Within r2SCAN, Na3Y3Se5S in Cm, No. 8 is found to have a shortest bond length from Na to its first coordination sphere of 2.989 Å and a maximum first-shell bond length around sodium of 3.069 Å.
Na2TaNbO6 in R3 was studied in PBE (remark: doubtful), where its shortest bond length from Na to its first coordination sphere equals 2.458 Å.
α-sodium hydroxide in Cmcm, No. 63 was studied in r2SCAN (remark: doubtful), where its shortest bond length from Na to its first coordination sphere equals 2.275 Å.
NaBiF2Br2 in P4mm, No. 99 was studied in PBE (remark: doubtful), where its shortest bond length from Na to its first coordination sphere equals 2.538 Å and its maximum first-shell bond length around sodium equals 2.538 Å.
NaCu3Ru2S6 in C2/m was studied in PBE, where its shortest bond length from Na to its first coordination sphere equals 2.800 Å and its maximum first-shell bond length around sodium equals 2.867 Å.